Computed values

At the MACE-MPA-0 (machine-learned potential) level, a sheet of MoWSe3Te shows an alloy formation energy referenced to the corresponding W2Se3Te and Mo2Se3Te sheets of 2.954 meV per atom.